Relaxed structures from a DFT study of Cr on Au's site at the top of the slip by 1/6[11-2] on (111) in Au (Fm-3m)

They can include metastable forms and reference structures, such as a clean host or a free molecule. Learned potentials proposed many of the starting structures, and made any amorphous part.

A guest at one site (Au107Cr, net moment 4.2 μB), relaxed in r2SCAN with the slip held:
108
Lattice="8.7494 -5.0515 0 0 10.1029 0 0.802 0.4631 21.5242" pbc="T T T"
Au 5.833 -1.684 1.14
Au 8.765 -1.711 1.14
Cr 1.458 0.842 1.14
Au 4.345 0.842 1.14
Au 7.291 0.842 1.14
Au 2.902 3.341 1.14
Au 5.833 3.368 1.14
Au 8.764 3.394 1.14
Au 1.458 5.893 1.14
Au 4.374 5.894 1.14
Au 7.321 5.893 1.14
Au 2.901 8.446 1.14
Au 8.764 -3.376 3.496
Au 4.377 -0.843 3.521
Au 7.293 -0.844 3.516
Au 2.902 1.676 3.495
Au 5.83 1.684 3.516
Au 8.751 1.686 3.516
Au 1.458 4.212 3.521
Au 4.373 4.208 3.516
Au 7.289 4.208 3.522
Au 2.915 6.738 3.516
Au 5.836 6.735 3.516
Au 1.458 9.278 3.496
Au 7.291 -2.525 5.9
Au 2.915 0.001 5.896
Au 5.832 0.001 5.901
Au 8.749 -0.001 5.9
Au 1.458 2.524 5.896
Au 4.375 2.526 5.9
Au 7.292 2.525 5.9
Au 2.917 5.05 5.901
Au 5.833 5.052 5.9
Au 8.752 5.053 5.896
Au 1.458 7.576 5.9
Au 4.374 7.577 5.9
Au 5.831 -1.683 8.293
Au 8.749 -1.684 8.29
Au 1.458 0.842 8.288
Au 4.374 0.842 8.29
Au 7.291 0.842 8.292
Au 2.917 3.367 8.29
Au 5.835 3.369 8.293
Au 8.75 3.368 8.29
Au 1.458 5.891 8.293
Au 4.375 5.893 8.292
Au 7.292 5.894 8.29
Au 2.916 8.419 8.29
Au 6.635 -2.904 10.746
Au 2.26 -0.378 10.744
Au 5.176 -0.378 10.747
Au 8.093 -0.379 10.746
Au 0.803 2.146 10.744
Au 3.718 2.147 10.745
Au 6.635 2.147 10.747
Au 2.26 4.671 10.747
Au 5.177 4.673 10.747
Au 8.093 4.673 10.745
Au 0.802 7.198 10.746
Au 3.718 7.198 10.746
Au 5.177 -2.062 13.137
Au 8.094 -2.064 13.137
Au 0.802 0.463 13.138
Au 3.718 0.464 13.139
Au 6.635 0.463 13.137
Au 2.26 2.988 13.139
Au 5.176 2.988 13.137
Au 8.093 2.989 13.137
Au 0.803 5.515 13.137
Au 3.718 5.515 13.137
Au 6.635 5.514 13.137
Au 2.26 8.042 13.137
Au 8.094 -3.747 15.522
Au 3.719 -1.221 15.521
Au 6.636 -1.222 15.519
Au 2.26 1.305 15.523
Au 5.176 1.305 15.522
Au 8.093 1.305 15.52
Au 0.802 3.831 15.521
Au 3.718 3.831 15.522
Au 6.633 3.83 15.518
Au 2.26 6.358 15.519
Au 5.177 6.356 15.52
Au 0.802 8.883 15.522
Au 6.636 -2.905 17.903
Au 2.26 -0.377 17.907
Au 5.177 -0.379 17.903
Au 8.094 -0.379 17.903
Au 0.804 2.146 17.907
Au 3.716 2.146 17.907
Au 6.635 2.146 17.903
Au 2.26 4.673 17.903
Au 5.176 4.673 17.903
Au 8.093 4.672 17.903
Au 0.802 7.199 17.903
Au 3.719 7.199 17.903
Au 5.175 -2.06 20.287
Au 8.091 -2.061 20.282
Au 0.816 0.471 20.308
Au 3.704 0.471 20.308
Au 6.632 0.463 20.287
Au 2.26 2.972 20.308
Au 5.179 2.99 20.282
Au 8.095 2.991 20.287
Au 0.803 5.512 20.287
Au 3.717 5.512 20.287
Au 6.637 5.515 20.287
Au 2.26 8.037 20.282

A guest at one site (Au107Cr, net moment 4.3 μB), relaxed in r2SCAN with the slip held:
108
Lattice="8.7494 -5.0515 0 0 10.1029 0 0.802 0.4631 21.5242" pbc="T T T"
Au 5.834 -1.685 1.139
Au 8.75 -1.684 1.142
Au 1.458 0.842 1.145
Au 4.374 0.842 1.142
Au 7.291 0.842 1.141
Au 2.916 3.367 1.142
Au 5.831 3.367 1.14
Au 8.749 3.369 1.143
Au 1.458 5.895 1.139
Au 4.375 5.893 1.141
Au 7.292 5.893 1.143
Au 2.917 8.419 1.142
Au 8.751 -3.369 3.529
Au 4.375 -0.842 3.524
Au 7.293 -0.842 3.523
Au 2.915 1.683 3.527
Au 5.832 1.683 3.523
Au 8.75 1.685 3.524
Au 1.458 4.21 3.524
Au 4.373 4.209 3.523
Au 7.291 4.209 3.526
Au 2.917 6.737 3.523
Au 5.834 6.735 3.524
Au 1.457 9.263 3.529
Au 7.29 -2.524 5.904
Au 2.902 0.009 5.928
Au 5.831 -0.002 5.906
Au 8.751 -0.003 5.908
Au 1.459 2.509 5.928
Au 4.377 2.527 5.903
Au 7.291 2.526 5.906
Au 2.914 5.051 5.906
Au 5.833 5.051 5.906
Au 8.765 5.06 5.934
Au 1.459 7.576 5.904
Au 4.373 7.58 5.908
Au 5.832 -1.684 8.293
Au 8.767 -1.713 8.294
Cr 1.459 0.842 8.299
Au 4.346 0.84 8.291
Au 7.292 0.84 8.292
Au 2.901 3.344 8.291
Au 5.833 3.367 8.293
Au 8.767 3.389 8.291
Au 1.458 5.893 8.293
Au 4.373 5.895 8.292
Au 7.319 5.898 8.291
Au 2.9 8.449 8.294
Au 6.635 -2.903 10.745
Au 2.255 -0.372 10.723
Au 5.178 -0.38 10.745
Au 8.093 -0.38 10.741
Au 0.805 2.139 10.723
Au 3.705 2.139 10.735
Au 6.634 2.149 10.742
Au 2.26 4.674 10.745
Au 5.178 4.671 10.742
Au 8.108 4.681 10.733
Au 0.803 7.198 10.745
Au 3.718 7.199 10.741
Au 5.176 -2.063 13.134
Au 8.091 -2.06 13.139
Au 0.805 0.465 13.132
Au 3.718 0.461 13.133
Au 6.635 0.465 13.134
Au 2.258 2.989 13.133
Au 5.173 2.987 13.125
Au 8.094 2.992 13.131
Au 0.801 5.514 13.134
Au 3.72 5.514 13.134
Au 6.638 5.514 13.131
Au 2.262 8.037 13.139
Au 8.093 -3.747 15.516
Au 3.719 -1.221 15.517
Au 6.632 -1.219 15.52
Au 2.261 1.305 15.515
Au 5.178 1.307 15.517
Au 8.093 1.306 15.517
Au 0.802 3.831 15.517
Au 3.721 3.831 15.517
Au 6.633 3.83 15.513
Au 2.26 6.353 15.52
Au 5.177 6.356 15.517
Au 0.802 8.883 15.516
Au 6.635 -2.904 17.899
Au 2.26 -0.379 17.898
Au 5.175 -0.378 17.901
Au 8.093 -0.379 17.9
Au 0.802 2.147 17.898
Au 3.718 2.147 17.898
Au 6.636 2.148 17.9
Au 2.26 4.671 17.901
Au 5.178 4.672 17.9
Au 8.093 4.673 17.897
Au 0.802 7.198 17.899
Au 3.718 7.198 17.9
Au 5.177 -2.062 20.282
Au 8.094 -2.064 20.282
Au 0.802 0.463 20.283
Au 3.717 0.464 20.284
Au 6.635 0.463 20.283
Au 2.26 2.987 20.284
Au 5.176 2.988 20.282
Au 8.093 2.99 20.283
Au 0.803 5.515 20.282
Au 3.718 5.515 20.283
Au 6.635 5.514 20.283
Au 2.26 8.042 20.282

A guest at one site (Au107Cr, net moment 4.3 μB), relaxed in r2SCAN with the slip held:
108
Lattice="8.7494 -5.0515 0 0 10.1029 0 0.802 0.4631 21.5242" pbc="T T T"
Au 5.834 -1.683 1.142
Au 8.75 -1.685 1.142
Au 1.458 0.842 1.144
Au 4.375 0.844 1.148
Au 7.292 0.841 1.143
Au 2.918 3.367 1.148
Au 5.83 3.366 1.147
Au 8.749 3.366 1.142
Au 1.459 5.894 1.142
Au 4.374 5.894 1.143
Au 7.29 5.894 1.142
Au 2.916 8.42 1.142
Au 8.753 -3.367 3.527
Au 4.375 -0.847 3.52
Au 7.288 -0.839 3.526
Au 2.932 1.693 3.55
Au 5.818 1.692 3.548
Au 8.746 1.685 3.527
Au 1.454 4.212 3.52
Au 4.375 4.193 3.548
Au 7.296 4.212 3.519
Au 2.917 6.732 3.526
Au 5.832 6.732 3.527
Au 1.461 9.263 3.527
Au 7.29 -2.524 5.902
Au 2.931 0.027 5.903
Au 5.816 0.028 5.904
Au 8.748 0 5.903
Au 1.489 2.525 5.903
Cr 4.378 2.528 5.908
Au 7.261 2.526 5.904
Au 2.932 5.023 5.904
Au 5.818 5.026 5.904
Au 8.749 5.051 5.902
Au 1.459 7.576 5.902
Au 4.374 7.576 5.903
Au 5.831 -1.679 8.287
Au 8.753 -1.684 8.286
Au 1.45 0.837 8.296
Au 7.294 0.839 8.296
Au 4.371 0.86 8.269
Au 2.93 3.356 8.269
Au 5.825 3.363 8.268
Au 8.75 3.365 8.285
Au 1.461 5.889 8.287
Au 4.373 5.897 8.296
Au 7.289 5.895 8.285
Au 2.918 8.422 8.286
Au 6.634 -2.905 10.742
Au 2.262 -0.381 10.746
Au 5.178 -0.378 10.743
Au 8.095 -0.379 10.745
Au 0.801 2.149 10.746
Au 3.716 2.146 10.738
Au 6.633 2.149 10.743
Au 2.261 4.674 10.743
Au 5.177 4.67 10.743
Au 8.092 4.672 10.739
Au 0.801 7.198 10.742
Au 3.719 7.2 10.745
Au 5.177 -2.065 13.137
Au 8.092 -2.062 13.136
Au 0.801 0.462 13.133
Au 3.719 0.464 13.133
Au 6.635 0.462 13.135
Au 2.261 2.989 13.133
Au 5.177 2.989 13.132
Au 8.094 2.989 13.134
Au 0.8 5.516 13.137
Au 3.718 5.515 13.135
Au 6.636 5.515 13.134
Au 2.26 8.039 13.136
Au 8.094 -3.747 15.519
Au 3.719 -1.221 15.517
Au 6.634 -1.221 15.52
Au 2.261 1.305 15.515
Au 5.177 1.306 15.516
Au 8.091 1.306 15.52
Au 0.802 3.831 15.517
Au 3.719 3.83 15.516
Au 6.635 3.831 15.516
Au 2.26 6.356 15.52
Au 5.177 6.354 15.52
Au 0.802 8.883 15.519
Au 6.635 -2.905 17.901
Au 2.26 -0.378 17.901
Au 5.176 -0.377 17.9
Au 8.094 -0.379 17.9
Au 0.803 2.146 17.901
Au 3.718 2.147 17.901
Au 6.634 2.147 17.903
Au 2.262 4.671 17.9
Au 5.177 4.671 17.903
Au 8.092 4.672 17.9
Au 0.802 7.198 17.901
Au 3.719 7.199 17.9
Au 5.176 -2.061 20.281
Au 8.093 -2.063 20.283
Au 0.8 0.462 20.281
Au 3.718 0.464 20.286
Au 6.635 0.463 20.285
Au 2.261 2.988 20.286
Au 5.177 2.989 20.287
Au 8.093 2.989 20.286
Au 0.803 5.513 20.281
Au 3.719 5.514 20.285
Au 6.635 5.514 20.286
Au 2.26 8.04 20.283

A guest at one site (Au107Cr, net moment 4.3 μB), relaxed in r2SCAN with the slip held:
108
Lattice="8.7494 -5.0515 0 0 10.1029 0 0.802 0.4631 21.5242" pbc="T T T"
Au 5.831 -1.682 1.145
Au 8.747 -1.682 1.14
Au 7.289 0.842 1.145
Au 5.835 3.369 1.139
Au 8.751 3.37 1.145
Au 1.459 5.891 1.145
Au 4.373 5.891 1.145
Au 7.294 5.894 1.145
Au 2.916 8.416 1.14
Au 1.473 0.85 1.166
Au 4.36 0.85 1.166
Au 2.917 3.351 1.166
Au 8.779 -3.368 3.521
Au 4.359 -0.815 3.521
Au 7.291 -0.842 3.521
Cr 2.917 1.684 3.522
Au 5.803 1.684 3.521
Au 8.75 1.684 3.521
Au 1.474 4.183 3.521
Au 4.36 4.183 3.521
Au 7.291 4.21 3.521
Au 2.916 6.735 3.521
Au 5.833 6.736 3.521
Au 1.473 9.287 3.521
Au 7.294 -2.526 5.898
Au 2.917 0.017 5.877
Au 5.835 -0.002 5.903
Au 8.75 -0.002 5.898
Au 1.473 2.518 5.877
Au 4.361 2.518 5.877
Au 7.289 2.525 5.898
Au 5.831 5.05 5.898
Au 2.916 5.054 5.903
Au 8.747 5.05 5.904
Au 1.459 7.579 5.898
Au 4.373 7.579 5.898
Au 5.831 -1.684 8.29
Au 8.748 -1.684 8.29
Au 1.461 0.843 8.286
Au 4.373 0.843 8.286
Au 7.29 0.842 8.291
Au 2.917 3.366 8.286
Au 5.835 3.369 8.289
Au 8.751 3.368 8.29
Au 1.457 5.892 8.29
Au 4.375 5.892 8.291
Au 7.292 5.895 8.29
Au 2.916 8.418 8.29
Au 6.635 -2.904 10.745
Au 2.26 -0.378 10.743
Au 5.176 -0.379 10.744
Au 8.092 -0.377 10.747
Au 0.802 2.146 10.743
Au 3.719 2.147 10.742
Au 6.636 2.147 10.746
Au 2.26 4.672 10.744
Au 5.177 4.673 10.746
Au 8.092 4.672 10.745
Au 0.802 7.198 10.745
Au 3.719 7.197 10.747
Au 5.176 -2.063 13.137
Au 8.093 -2.062 13.135
Au 0.803 0.463 13.134
Au 3.719 0.464 13.134
Au 6.634 0.463 13.138
Au 2.261 2.988 13.134
Au 5.176 2.989 13.135
Au 8.093 2.989 13.137
Au 0.802 5.514 13.137
Au 3.718 5.513 13.138
Au 6.636 5.514 13.137
Au 2.261 8.04 13.135
Au 8.094 -3.747 15.519
Au 3.718 -1.219 15.518
Au 6.636 -1.22 15.519
Au 2.26 1.305 15.519
Au 5.176 1.305 15.521
Au 8.093 1.305 15.519
Au 0.803 3.83 15.518
Au 3.718 3.83 15.521
Au 6.634 3.83 15.519
Au 2.261 6.357 15.519
Au 5.177 6.357 15.519
Au 0.802 8.883 15.519
Au 6.635 -2.905 17.902
Au 2.26 -0.378 17.904
Au 5.177 -0.379 17.903
Au 8.095 -0.38 17.9
Au 0.803 2.146 17.904
Au 3.718 2.147 17.905
Au 6.635 2.147 17.904
Au 2.261 4.673 17.903
Au 5.176 4.672 17.904
Au 8.091 4.672 17.9
Au 0.802 7.198 17.902
Au 3.718 7.2 17.9
Au 5.177 -2.062 20.285
Au 8.094 -2.063 20.285
Au 0.801 0.463 20.285
Au 3.719 0.465 20.289
Au 6.636 0.463 20.285
Au 2.262 2.988 20.289
Au 5.174 2.987 20.289
Au 8.093 2.988 20.285
Au 0.803 5.514 20.285
Au 3.718 5.515 20.285
Au 6.634 5.515 20.285
Au 2.26 8.041 20.285

A guest at one site (Au107Cr, net moment 4.2 μB), relaxed in r2SCAN with the slip held:
108
Lattice="8.7494 -5.0515 0 0 10.1029 0 0.802 0.4631 21.5242" pbc="T T T"
Au 5.834 -1.686 1.135
Au 8.749 -1.681 1.14
Au 1.444 0.834 1.114
Au 4.372 0.842 1.135
Au 7.292 0.844 1.135
Au 2.915 3.366 1.135
Au 5.83 3.366 1.14
Au 8.749 3.384 1.114
Au 1.457 5.896 1.135
Au 4.377 5.893 1.135
Au 7.305 5.885 1.114
Au 2.919 8.418 1.14
Au 8.749 -3.369 3.514
Au 4.374 -0.841 3.519
Au 7.291 -0.843 3.519
Au 2.917 1.684 3.518
Au 5.834 1.684 3.519
Au 8.75 1.683 3.518
Au 1.459 4.209 3.519
Au 4.375 4.21 3.519
Au 7.293 4.211 3.515
Au 2.916 6.735 3.519
Au 5.832 6.736 3.518
Au 1.457 9.262 3.514
Au 7.291 -2.526 5.9
Au 2.916 0 5.9
Au 5.833 0 5.902
Au 8.75 -0.002 5.903
Au 1.458 2.525 5.9
Au 4.376 2.527 5.903
Au 7.291 2.526 5.9
Au 2.916 5.052 5.902
Au 5.833 5.052 5.9
Au 8.75 5.052 5.899
Au 1.458 7.577 5.9
Au 4.373 7.578 5.903
Au 5.832 -1.684 8.292
Au 8.75 -1.685 8.293
Au 1.459 0.842 8.292
Au 4.375 0.842 8.292
Au 7.292 0.842 8.293
Au 2.917 3.367 8.292
Au 5.834 3.368 8.292
Au 8.749 3.369 8.291
Au 1.457 5.893 8.292
Au 4.375 5.894 8.293
Au 7.292 5.893 8.291
Au 2.915 8.42 8.293
Au 6.636 -2.905 10.747
Au 2.259 -0.378 10.749
Au 5.177 -0.379 10.747
Au 8.094 -0.379 10.747
Au 0.802 2.146 10.749
Au 3.717 2.146 10.748
Au 6.635 2.147 10.748
Au 2.26 4.673 10.747
Au 5.177 4.672 10.748
Au 8.093 4.672 10.748
Au 0.802 7.2 10.747
Au 3.719 7.199 10.747
Au 5.178 -2.064 13.137
Au 8.094 -2.063 13.14
Au 0.802 0.463 13.141
Au 3.718 0.463 13.14
Au 6.635 0.463 13.138
Au 2.26 2.989 13.14
Au 5.175 2.988 13.137
Au 8.093 2.99 13.14
Au 0.802 5.516 13.137
Au 3.719 5.515 13.138
Au 6.636 5.514 13.14
Au 2.26 8.041 13.14
Au 8.095 -3.747 15.526
Au 3.719 -1.221 15.522
Au 6.636 -1.221 15.521
Au 2.258 1.304 15.525
Au 5.177 1.304 15.521
Au 8.093 1.306 15.521
Au 0.802 3.831 15.522
Au 3.718 3.831 15.521
Au 6.634 3.83 15.522
Au 2.261 6.357 15.521
Au 5.177 6.356 15.521
Au 0.802 8.884 15.526
Au 6.633 -2.903 17.9
Au 2.246 -0.37 17.926
Au 5.174 -0.379 17.905
Au 8.094 -0.381 17.905
Au 0.802 2.13 17.926
Au 3.721 2.148 17.9
Au 6.636 2.149 17.905
Au 2.259 4.67 17.905
Au 5.179 4.673 17.905
Au 8.108 4.681 17.926
Au 0.802 7.196 17.9
Au 3.717 7.201 17.905
Au 5.177 -2.063 20.282
Au 8.109 -2.09 20.282
Cr 0.802 0.463 20.282
Au 3.688 0.463 20.282
Au 6.635 0.463 20.282
Au 2.245 2.963 20.282
Au 5.177 2.989 20.282
Au 8.108 3.015 20.282
Au 0.802 5.515 20.282
Au 3.718 5.515 20.282
Au 6.665 5.514 20.282
Au 2.245 8.067 20.282
